am-InGaZnO4, 11 O atoms (those within 4 Å of the defect) at an O vacancy (charge 0; the missing O was bonded to 2 In and 2 Zn; nearest metals In at 1.7 Å, Zn at 1.8 Å, In at 2.4 Å, Ga at 3.0 Å and Zn at 3.5 Å)
functional: DFT (r2SCAN)
remark: not checked against measurements; a learned potential made the glass; includes a lasting rearrangement of the glass
average initial-state O 1s core-level binding energy shift relative to the same atoms in the defect-free structure: -0.17 eV